Formula & Symmetry & Case & Functional & Remark & Result \\
\hline
ferroelectric orthorhombic HfO$_{2}$ & - & In$_{Hf}$ defect, charge 0, spin 1/2, about C1 symmetry, nucleus: Hf with 7 O at 2.05 to 2.20 Å, 2.14 Å from the atom with the most spin & r2SCAN on HSE06 geometries & a lower, rearranged state exists; the electron may be partly the host's own; the isotropic part lacks core polarization & ¹⁷⁷Hf isotropic hyperfine parameter a$_{iso}$ -10.1 MHz; dipolar ¹⁷⁷Hf hyperfine coupling constant T (A∥ = a$_{iso}$ + 2T) -0.24 MHz \\
diamond cubic Si & Fd$\bar{3}$m, no. 227 & O$_{i}$–Zn$_{Si}$ center, total magnetic moment 1 μB for q = -1 and 0 μB for q = -2 & DD-r2SCAN & the pair isn't bound at some charges; one vibration describes it poorly; from an extrapolated curve; such barriers missed their lab check, and real ones can be far lower & classical activation energy for hole capture at charge -2, from the CC diagram 1.67 eV \\
wurtzite GaN & P63mc & Ca on Ga's site next to Ge on Ga's site, charge 0, atom: Ca with 4 N at 2.22 to 2.25 Å, part of the defect & HSE06 ΔSCF on r2SCAN geometries & such values missed their lab check, which had only other elements & Ca 2p core-level binding energy shift relative to substitutional Ca on the Ga site in charge state -1 0.52 eV \\
a-GaZnO (Ga:Zn = 5:1) & - & O atom (bonded to 3 Ga; 3.01 Å from the defect) at an O vacancy (charge 0; the missing O was bonded to 2 Ga and 1 Zn; nearest metals Zn at 1.6 Å, Ga at 1.7 Å, Ga at 1.7 Å, Ga at 3.2 Å and Ga at 3.7 Å) & r2SCAN & not checked against measurements; a learned potential made the glass; with the core hole its sign may differ & O 1s BE shift (initial state only) vs. mean O BE of the defect-free film 0.17 eV; initial-state ΔBE(O 1s) vs. the same atom without the defect -0.03 eV \\